Calculated properties

| crystal | system | theory | remark | average ICOHP of the intact O–Hf back bonds before surface modification (lifted surface O bonded to 2 added H) [eV] | ⟨ICOHP⟩ of intact O–Hf back bonds after modification (lifted surface O carrying 2 added H) [eV] |
|---|---|---|---|---|---|
| rearranged model of F-containing a-HfO2 with HF adsorbed at an areal density of 6.7 nm⁻² | 1.20 nm² supercell | r2SCAN+rVV10 | a rebuilt layer, which a real surface needn't reach; from a provisional projection; one patch of a glass that a learned potential made | -3.97 | -3.26 |